DFT-r2SCAN run on IrGaO4 (I41md) finished: density of states within about 0.4 eV of the Fermi level = 0.353 states/eV per atom
DFT-HSE06 run on Mg2CdSc6Ga3 (Cmmm) finished: density of states within about 0.4 eV of the Fermi level = 0.489 states/eV per atom
DFT-r2SCAN run on CaMgRh2C2 (Fmmm), on the lattice of CaMgRh2N2 finished: density of states within about 0.4 eV of the Fermi level = 0.375 states/eV per atom
SOGGA run on Hf2AlSiGe (Cm) finished: density of states within about 0.4 eV of the Fermi level = 0.384 states/eV per atom, energy of mixing from Hf2AlSi2 and Hf2AlGe2 in the Immm structure = 3.963 meV/atom
optPBE-vdW run on Pt4S2SeOTe4 (Cm) finished: density of states within about 0.4 eV of the Fermi level = 0.299 states/eV per atom, energy of mixing from Pt2SSeTe2 and Pt2SOTe2 in the P3m1 structure = 17.98 meV/atom
BEEF-vdW run on Ti8LiPtCu2 (C2/m) finished: density of states within about 0.4 eV of the Fermi level = 0.828 states/eV per atom, energy of mixing from Ti4LiCu and Ti4PtCu in the Cmmm structure = 0.340 meV/atom
DFT-r2SCAN run on Ag5Sn (R32) finished: density of states within about 0.4 eV of the Fermi level = 0.266 states/eV per atom, highest zone-centre vibration of the computed cell = 155.3 cm⁻¹
MN15-L run on Hf3MoSe5Te3 (P3m1) finished: density of states within about 0.4 eV of the Fermi level = 0.374 states/eV per atom
AM05 run on Mg6Tl2N (Fm-3m) finished: density of states within about 0.4 eV of the Fermi level = 0.389 states/eV per atom
DFT-PBEsol run on hcp scandium finished: density of states within about 0.4 eV of the Fermi level = 1.699 states/eV per atom, shear modulus (Hill average) = 34.44 GPa, Young's modulus (Hill average) = 86.11 GPa, elastic constant C11 = 107.0 GPa, elastic constant C12 = 39.08 GPa, elastic constant C13 = 29.84 GPa [observed: shear modulus = 29.1 GPa (α, close-packed hexagonal, 300 K), Young's modulus = 79 GPa, C11 = 99.3 GPa (α, hcp, 300 K), C12 = 39.7 GPa (single crystal), C13 = 29.4 GPa (hcp, single crystal, 298 K)]
r2SCAN+SOC run on Mg4Rh4PbSi3 (I4mm) finished: density of states within about 0.4 eV of the Fermi level = 0.399 states/eV per atom
DFT-PBEsol run on Hf4NbVC6 (C2/m) finished: density of states within about 0.4 eV of the Fermi level = 0.301 states/eV per atom, shear modulus (Hill average) = 199.4 GPa, Young's modulus (Hill average) = 479.5 GPa, Poisson's ratio (Hill average) = 0.202, longitudinal speed of sound in a polycrystal = 6.889 km/s, transverse speed of sound in a polycrystal = 4.208 km/s
PBEsol+SOC run on MgMnPt2 (Pmmm) finished: density of states within about 0.4 eV of the Fermi level = 0.382 states/eV per atom, largest spin moment on one atom = 3.812 μB, largest orbital moment on one atom, in size = 0.042 μB
DFT-HSE06 run on Nb2WAl (P4/mmm) finished: density of states within about 0.4 eV of the Fermi level = 0.520 states/eV per atom, highest zone-centre vibration of the computed cell = 330.7 cm⁻¹
optB88-vdW run on CaZnF5 (C2/c) finished: density of states within about 0.4 eV of the Fermi level = 1.044 states/eV per atom
HSE12s run on Mn2ZnGaGe2 (Cmcm) finished: density of states within about 0.4 eV of the Fermi level = 0.211 states/eV per atom, spin polarisation near the Fermi level = 15.86 %, largest spin moment on one atom = 4.397 μB
DFT (LDA) run on Ca2O2BrCl2 (C2/m) finished: density of states within about 0.4 eV of the Fermi level = 0.320 states/eV per atom, highest zone-centre vibration of the computed cell = 1056 cm⁻¹
HSE03 run on ScCoIr2B2 (Cccm), -2% biaxial strain parallel to (010) finished: density of states within about 0.4 eV of the Fermi level = 0.281 states/eV per atom, energy relative to the unstrained cell = 14.36 meV/atom, mean in-plane stress, positive in tension = -9.709 GPa
BEEF-vdW run on Nb4PdIn (P2/m) finished: density of states within about 0.4 eV of the Fermi level = 0.748 states/eV per atom
GAM run on Sn4Ge7Si (P3m1), -3% (0001) biaxial strain, out-of-plane dimension fixed (remark: doubtful) finished: density of states within about 0.4 eV of the Fermi level = 0.163 states/eV per atom
DFT-PBEsol run on Ti3V2CrN6 (C2/m) finished: density of states within about 0.4 eV of the Fermi level = 0.559 states/eV per atom, spin polarisation near the Fermi level = 4.08 %, shear modulus (Hill average) = 187.6 GPa, Young's modulus (Hill average) = 468.1 GPa, highest zone-centre vibration of the computed cell = 629.0 cm⁻¹, largest spin moment on one atom = 1.734 μB
HSEsol run on Ti3NiCu8 (P-3m1) finished: density of states within about 0.4 eV of the Fermi level = 0.527 states/eV per atom
TPSS run on Mn5Hg3S8 (P3m1) (remark: not the ground state) finished: density of states within about 0.4 eV of the Fermi level = 0.062 states/eV per atom, spin polarisation near the Fermi level = 23.78 %, largest spin moment on one atom = 4.372 μB
DFT-r2SCAN run on CrP4 (Immm) (remark: doubtful: it relaxed to a cell whose proportions differ from the given one's by over 8%) finished: density of states within about 0.4 eV of the Fermi level = 0.302 states/eV per atom, spin polarisation near the Fermi level = 14.82 %, highest zone-centre vibration of the computed cell = 492.6 cm⁻¹, largest spin moment on one atom = 2.300 μB